Simulation summary

ωB97M-V//ωB97X-D3(BJ) predicts that the gas-phase abstraction IrF6 + SiH3 → IrF5 + SiH3F (remark: this method missed its lab check on transition metals' reaction enthalpies; a ground state's spin is unsure; strong spin-orbit coupling is left out) has a ΔH_rxn at 298 K of -327.4 kJ mol⁻¹, a reaction free energy ΔG at 100 °C and 1 bar of -340.4 kJ mol⁻¹, a reaction free energy ΔG at 200 °C and 1 bar of -343.4 kJ mol⁻¹, a reaction free energy ΔG at 300 °C and 1 bar of -346.3 kJ mol⁻¹ and a reaction free energy ΔG at 400 °C and 1 bar of -348.9 kJ mol⁻¹.
rev-vdW-DF2 gives an ordered monolayer of the carboxylic acid C12H24O3 (R-COOH → RCOO* + H*, R = 11-hydroxyundecyl, H* on a surface anion) on bare m-WO3(001) surface (3.69 molecules per nm², 2 per cell) (remark: not checked against measurements; protons moved, so the layer isn't quite the equation's product) a monolayer formation energy per molecule from the uncoated substrate and the vapor (negative values favorable) of -2.22 eV and a SAM formation energy per area vs the unfunctionalized surface and gas-phase precursor (favorable when negative) of -8.2 eV/nm².
ωB97M-V//ωB97X-D3(BJ) predicts that loss of O⁻ from gaseous In(O)H⁻ to give InH (remark: not checked against measurements) has a dissociation energy at 0 K of 2.72 eV.
rev-vdW-DF2 predicts that the reaction Ru(C2H5)Cp(CO)2* + H* → Ru(C2H5)(CO)2* + CpH* on Ru(0001) precovered with 7.5 H per nm² (1.59 nm² cell) (remark: a lower path, on which other bonds change too, may exist; DFT didn't follow the whole path) has a ruthenium-carbon distance in the activated complex (bond being broken) of 2.26 Å, a r(C···H) of the newly forming bond in the transition structure of 2.21 Å, a magnitude of the imaginary vibrational wavenumber at the saddle point, slab kept rigid of 94 cm-1, a net Bader charge on the adsorbate in the activated complex of -1.25 e and a zero-point vibrational energy correction to the forward reaction barrier of -0.13 eV.
PBEsol + Landauer transport gives Mg_Ru substitution at the Σ3 (112)[1-10] STGB in CsCl-type RuAl (1.15 solute atoms per nm²) (remark: the same calculation in r2SCAN missed its lab check on pure metals' clean boundaries; may not be converged) a RA_doped − RA_clean of 0.232 fΩ m², an areal resistance of 0.854 fΩ m², a ⟨R⟩, average electron reflection probability of 53.8 % and an area-normalized Landauer conductance of 0.6300 ×10¹⁵ S/m².
optB88-vdW//rev-vdW-DF2 predicts that the C6H6* → c-[CCHCHCHCHCH]* + H* step on the Cu(111) slab (remark: the same calculation in rev-vdW-DF2 missed its lab check) has an activation energy (Ea) relative to the adsorbed reactant state of 1.69 eV and an Ea,app (from the gas-phase reactant) of 1.01 eV.
optB88-vdW//r2SCAN+rVV10 gives the reaction HfCl4 → HfCl3* + Cl* at a full inhibitor layer of butanethiol (bound by BuSH + OH* → C4H9S* + H2O; 3.3 per nm²) on a-HfO2 with an OH site density of 6.7 sites/nm² (1.19 nm² cell) (remark: not checked against measurements; an unconfirmed saddle; one patch of a glass that a learned potential made) a transition-state energy relative to the separated reactants of -0.86 eV, an energy barrier with respect to the adsorbed state of 0.63 eV and a shift of the transition-state energy by the inhibitor, inhibited less uninhibited surface, each at its best site of 1.14 eV.
r2SCAN+rVV10 predicts that the etch step (*N)3Si(NH2) + HF(g) + NH3(g) → (*N)2SiF(NH2) + *NH + NH3(g) (HF breaking the Si-N back bond, with NH3 as the proton's relay) on amorphous Si3N4 with 4.3 NH2 and 4.3 NH per nm² (at the Si that starts bonded to N at 1.72, N at 1.75, N at 1.77 and N at 1.77 Å, whose 1.77 Å bond breaks, 1.16 nm² cell) (remark: this method missed its lab check on barriers; its edge-sharing tetrahedra may be unusually reactive; one patch of a glass that a learned potential made; one site of one small amorphous model; the surface is metastable, as it has a lower form) has a reaction barrier measured from the adsorbed initial state of 2.01 eV, a transition-state energy relative to the separated reactants of 0.60 eV and a reverse activation energy relative to the adsorbed products of 2.20 eV.
a collision-limit estimate on r2SCAN-D4//PBE0-D3(BJ) gives the gas-phase reaction MoO2(iPr-amd)2 → MoO(iPr-amd)2 + O (iPr-amd: N,N'-diisopropylacetamidinato) (remark: not checked against measurements; the functionals disagree widely) an upper limit of log10 k∞ (k∞ in s⁻¹) at 200 °C of -45.6, an upper limit of log10 k∞ (k∞ in s⁻¹) at 300 °C of -34.6 and an upper limit of log10 k∞ (k∞ in s⁻¹) at 400 °C of -26.8.
HSE06 on r2SCAN+rVV10 geometries predicts that In-doped layered hexagonal Ga0.75Sc0.25N (16.7% of cation sites, layers held flat) (stress-free, one quasi-random Ga28Sc12In8N48 cell) (remark: not checked against measurements) has a VBM relative to wurtzite, aligned at the anions of 0.66 eV and a conduction band minimum relative to that of the wurtzite phase, anion-aligned of 0.00 eV.
ωB97M-V//ωB97X-D3(BJ) gives the gas-phase dissociation VCp⁺ → V⁺ + Cp (remark: not checked against measurements; unsure, as CCSD(T) disagrees) a dissociation energy at 0 K of 4.50 eV.
HISS + transition-state theory with a kT/h prefactor gives dangling bond on a germanium atom with two Ge and one O nearest neighbors, in the vicinity of the SiO2/Ge(001) interface (0.6 Å into the Ge from interface 1, total charge 0, reaction: Ge-H → bare Ge + H in a nearby bond) (remark: one path at one site in one model; not checked against measurements) a log10 of the zero-point-energy-corrected forward reaction frequency in Hz (s⁻¹) at 125 °C of -14.2, a log10 of the zero-point-energy-corrected forward reaction frequency in Hz (s⁻¹) at 400 °C of -2.9, a log10 k_−1 (k_−1 in s⁻¹, reverse step, ZPE-corrected) at 125 °C of 4.9 and a log10 k_−1 (k_−1 in s⁻¹, reverse step, ZPE-corrected) at 400 °C of 8.4.
transition-state theory on rev-vdW-DF2//r2SCAN+rVV10 (no better than guessing on published processes) predicts that the initial uptake of tricarbonyl(trimethylenemethane)ruthenium after the inhibitor aniline (100 Pa; a layer with a one-molecule gap in each cell wherever it stays) on bare Mo(110) versus amorphous SiO2 with 4.1 OH per nm² (precursor at 10 Pa) (remark: this method missed its lab check on sticking probabilities; first steps on ideal surfaces, not a film's selectivity; one patch of a glass that a learned potential made; the reference surface relaxed to a lower form; the slab has a lower form; this approach missed its lab check on selectivity; uptake on Mo(110) may be too high) has a log10(R_Mo(110)/R_SiO2) for uptake at 150 °C of 8.7.
transition-state theory on HSE06-D3(BJ)//r2SCAN+rVV10 predicts that the reaction [C5H9O2]* + HfCl4 → Cl* + [C5H9O2]HfCl3 at a full inhibitor layer of pivalic acid (bound by tBuCOOH + OH* → C5H9O2* + H2O; 2.8 per nm²), less one molecule per cell, on amorphous SiO2 with 4.1 OH per nm² (1.45 nm² cell, gas at 10 Pa) (remark: not checked against measurements; one patch of a glass that a learned potential made; the slab has a lower form; with estimated vibrations) has a log10 of the net rate per site in s⁻¹ at 150 °C, for this reaction in the absence of competing ones of -7.4, a log10 of the net rate per site in s⁻¹ at 250 °C, for this reaction in the absence of competing ones of -4.5 and a log10 of the net rate per site in s⁻¹ at 350 °C, for this reaction in the absence of competing ones of -3.8.
r2SCAN+rVV10 gives Sc-doped monoclinic ZrO2 (P21/c) with Sc on 6.25% of cation sites and charge-compensating vacancies on 1.56% of O sites (clamped to the polar phase's (001) plane at +3% biaxial strain, in its own lowest orientation, one quasi-random Zr30Sc2O63 cell) (remark: not checked against measurements) an energy above the polar Pca2_1 film of -97.5 meV per formula unit.
r2SCAN gives a Zn atom (bonded to 4 O; 3.31 Å from the defect) at an O vacancy (charge 0; the missing O was bonded to 2 Ga and 1 Zn; nearest metals In at 2.1 Å, Zn at 2.1 Å, Ga at 2.2 Å, Ga at 2.9 Å and In at 3.2 Å) in amorphous InGaZnO4 (remark: such values missed their lab check; a learned potential made the glass) a zinc-67 quadrupolar coupling C_Q of 24.0 MHz and an electric field gradient asymmetry parameter of 0.82.
transition-state theory on rev-vdW-DF2//r2SCAN+rVV10 (no better than guessing on published processes) gives the initial uptake of tricarbonyl(trimethylenemethane)ruthenium after the inhibitor aniline (100 Pa; a layer with a one-molecule gap in each cell wherever it stays) on clean TiN(100) versus NH2/NH-terminated amorphous Si3N4 (4.3 and 4.3 nm⁻², respectively) (precursor at 10 Pa) (remark: this method missed its lab check on sticking probabilities; first steps on ideal surfaces, not a film's selectivity; one patch of a glass that a learned potential made; the limits are for a further step that takes 1 s or no time; the slab has a lower form; this approach missed its lab check on selectivity; uptake on TiN(100) is rough) a lower limit of log10 of the uptake rate on TiN(100) over that on Si3N4 at 150 °C of -12.4, a lower limit of log10 of the uptake rate on TiN(100) over that on Si3N4 at 250 °C of -12.5, a lower limit of log10 of the uptake rate on TiN(100) over that on Si3N4 at 350 °C of -12.6, a log10 of the TiN(100)/Si3N4 uptake rate ratio, upper limit, at 150 °C of 1.0, a log10 of the TiN(100)/Si3N4 uptake rate ratio, upper limit, at 250 °C of 1.8 and a log10 of the TiN(100)/Si3N4 uptake rate ratio, upper limit, at 350 °C of 1.2.
r2SCAN gives an H atom (neighbours Zn at 1.69 Å (which has 3 O), In at 2.05 Å (5 O); nearest O at 2.74 and 2.84 Å) at an O vacancy holding one H (charge +1; as H on metal; the missing O was bonded to 3 In and 1 Zn; nearest metals Zn at 2.1 Å, In at 2.1 Å, In at 2.6 Å, In at 3.1 Å and In at 3.2 Å) in a-In-Zn-O (cation ratio In:Zn = 1:2) (remark: such values missed their lab check, which had only other elements; a learned potential made the glass) a C_Q (e²qQ/h) of ²H of 0.054 MHz and an electric field gradient asymmetry parameter of 0.02.
RPBE on rescaled rev-vdW-DF2 geometries predicts that the Si-terminated IrSi(011) surface with one Si atom at 1.5 Å depth replaced by W (axes b < a < c) (remark: the same calculation in rev-vdW-DF2 missed its lab check on pure metals; a whole plane shifted sideways, so it may depend on the slab's size; reference state: a whole plane shifted sideways, so it may depend on the slab's size) has an energy change on moving the impurity to this site from an equivalent site 4.5 Å below the surface of -0.03 eV.
HSE06 ΔSCF on r2SCAN+rVV10 geometries gives AlN(0001), with three F for every four top Al atoms (remark: its lab check passed, but had no case like this; the slab has an unscreened polarization field; its calibration, in a metal, may not carry over) an Al 2p3/2 core-level binding energy of an interior atom about 5 Å below the surface (relative to vacuum, calibrated against one experimental peak) of 80.06 eV.
DLPNO-CCSD(T)/CBS//B3LYP-D4 plus ωB97M-V/SMD solvation gives Ti-N cleavage by F⁻(aq) in Ti(OH)3-NH2 (oxidized Ti nitride surface, cluster model) (3 further explicit waters, etchant at 1 mol/L, a path on which the metal first binds the new group) (remark: this method missed its lab check; the change with temperature is unreliable; the metal has fewer neighbors than in many solids, so may react far more easily than its film; the metal may hold too few waters; ωB97M-V's barriers on metals are below measured ones) a log₁₀(k_TST/s⁻¹) per bond (80 °C, [etchant] = 1 M) of 8.0.
r2SCAN predicts that lanthanum- and gallium-doped Pca2_1 Hf0.5Zr0.5O2 with the two dopants on 3.12% and 3.12% of the cation sites respectively and 1.56% of the O sites vacant for charge compensation (stress-free, one quasi-random Hf15Zr15LaGaO63 cell, uniform polarization reversal through the tetragonal structure) (remark: the same calculation in r2SCAN+rVV10 missed its lab check; the tetragonal structure is distorted; real films switch at far lower fields) has an intrinsic coercive field from max. dE/dP along the path, forward switching of 16.4 MV/cm and a homogeneous-switching coercive field from the path's steepest slope, backward of 10.1 MV/cm.
HSE06 + a hydrogenic model with r2SCAN's band mass gives lithium at an interstitial site in rock salt magnesium monoxide (remark: a lower state may be missing; the host's gap may be too narrow; this method missed its lab check) an ε(0/+) − Ev of 6.49 eV and a donor ionization energy (0/+) of 0.05 eV.
ωB97M-V//ωB97X-D3(BJ) predicts that the gas-phase dissociative ionization e⁻ + Ni(CO)2(NMe3) → Ni(CO)(NMe3)⁺ + CO + 2 e⁻ (remark: not checked against measurements; far from the other functionals; the double hybrid and the other functionals disagree) has a minimum energy thermochemically required for the reaction at 0 K of 6.97 eV.